Computed values

compound	system	method	minimum bond distance r_min(Al–O) [Å]	distance from Al to its farthest bonded O neighbor [Å]	adsorbate–surface Al–O bond length [Å]	z − z(top heavy atom of the adsorbate-free surface) [Å]
hydroxylated α-Al2O3(0001) surface with 15.3 bridging OH groups per nm²	Al atom (bonded to 3 O, and to O of the surface) of intact adsorbed Al(OMe)3, coverage 0.73 per nm²	r2SCAN+rVV10	1.73	1.74	1.83	1.9